Calculated properties

With TASK, we obtain for a (001)-oriented surface of Ag₂Te₂Se (C2/m) (slab thickness = 17.1 Å) a workfunction of 5.39 eV.

With MS-B86bl, we obtain for a (100)-oriented surface of CeRuAsO (P4/nmm) (slab thickness = 4.1 Å) (remark: doubtful) a workfunction of 4.00 eV.

Calculations on a (101̄0)-oriented surface of intermetallic NbNi₂ (P6₃/mmc) (slab thickness = 4.1 Å) with HSE03 yield a workfunction of 4.02 eV.

Calculations on the (110) surface of Co2PtAl3 (P4/mmm) (7.9 Å film) with HISS (remark: doubtful) yield a workfunction of 4.83 eV.

With MS-PBEl, we obtain for a (010) thin film of intermetallic Pt₅In (~8 Å slab cut parallel to {110} of the cubic parent structure, with Pd occupying the outermost Pt sites) a workfunction of 4.52 eV.

Calculations on the (110) surface of CrMnAl2 (P4mm) (4.1 Å film) with PBEsol+SOC yield a workfunction of 4.58 eV.

Calculations on a (101)-oriented surface of intermetallic BaMgAu (P4/nmm) (slab thickness = 11.9 Å) with HSEsol yield a workfunction of 3.33 eV.

With N12, we obtain for a (112̄0)-oriented surface of lanthanum platinum arsenide (LaPtAs) (P6̄m2) (slab thickness = 8.7 Å) a workfunction of 3.29 eV.